Simulation summary

We ran r²SCAN on LiFe2Ga4 (201) in No. 123 and found that its work function Φ is 4.1 eV.